Calculated properties

Compound & Symmetry & System & Functional & Volume [Å³/atom] \\
\hline
MnZn3Se4 & P-43m & - & GGA-PBEsol & 22.5 \\
ordered LiTlS$_{0.5}$Te$_{1.5}$ & C2 & -1% biaxial strain parallel to (001) & MACE-MPA-0 (machine-learned potential) & 31.3 \\
Na$_{2}$HgSiS$_{2}$Se$_{2}$ & Fmm2 & - & PET-MAD-S 1.6+D3(BJ) (machine-learned potential) & 25.8 \\
ordered Ba$_{0.5}$Sr$_{0.5}$SnN$_{2}$ & I$\bar{4}$ & - & PET-OMAD-S (machine-learned potential) & 17.6 \\
ordered Cd$_{0.25}$Zn$_{0.75}$O & R3m & -2.4% biaxial strain parallel to (11$\bar{2}$0) & GGA-PBEsol & 12.5 \\
Sr$_{2}$LaNbO$_{6}$ & Fm$\bar{3}$m & - & r2SCAN+D3(BJ)-ATM & 15.8 \\
ordered Hf$_{0.5}$Zr$_{0.5}$GeO$_{4}$ & Cm & pressure: 20 GPa & vdW-DF3-opt1 & 11.2 \\
Ti$_{2}$InN & R$\bar{3}$m & - & HSE & 14.1 \\